Calculated properties

When InAl3Sb4 in P-43m is calculated with the study of doping limits (r2SCAN, against HSE06's band edges), the n-type doping limit below the conduction-band bottom is -0.12 eV and the p-type doping limit above the valence-band top is -0.46 eV. We ran the study of doping limits (r2SCAN, against HSE06's band edges) on Pb3SiO5 in P2_1 and found that its n-type doping limit below the conduction-band bottom is 0.31 eV.